First-principles data

formula  space group  functional  remark  enthalpy of mixing ΔH$_{mix}$ from the Cm end members Ge$_{2}$Sc$_{2}$Te$_{5}$ and Sn$_{2}$Sc$_{2}$Te$_{5}$ [meV per atom]
SnGeSc₂Te₅  Cm  DFT (PBE)  doubtful: the cell and its end members may not have kept one structure  3.564